First-principles data

r²SCAN gives the (010) surface of KBa3SiS3 (space group Pban) a surface energy per unit area of 0.33 J m⁻².

r²SCAN predicts that the (401) surface of IrSn3 (space group Cmce) has a surface energy per unit area of 0.85 J m⁻².

r²SCAN gives a ScZr6Sn2N6(0001) slab (space group #166) a surface energy per unit area of 0.58 J m⁻².

r²SCAN gives a LiMnAl2(001) slab (space group #123) a surface energy per unit area of 0.90 J m⁻².

r²SCAN gives a ScTi2Ni4Pd5(112) slab (space group #123) (no spin) a surface energy per unit area of 2.12 J m⁻².

r²SCAN gives a KTaN2(10-14) slab (space group #166) a surface energy per unit area of 0.61 J m⁻².

r²SCAN predicts that a ZnB2O4(213) slab (space group #82) (remark: may be polar) has a surface energy per unit area of 1.21 J m⁻².

r²SCAN+rVV10 gives an Y5Ta2O12(11-2) slab (space group #12) a surface energy per unit area of 1.16 J m⁻².

r²SCAN predicts that a PbHfS3(100) slab (space group #62) has a surface energy per unit area of 0.56 J m⁻².

r²SCAN gives the (20-21) surface of CaO (space group P63/mmc) (remark: may be polar) a surface energy per unit area of 1.33 J m⁻². Measurements on CaO (Fm-3m) find a mean surface energy of 1.31 J/m² (heat of solution).

r²SCAN gives an AlThF7(110) slab (space group #19) a surface energy per unit area of 0.63 J m⁻².

r²SCAN predicts that a Cd4GeS6(201) slab (space group #9) has a surface energy per unit area of 0.44 J m⁻².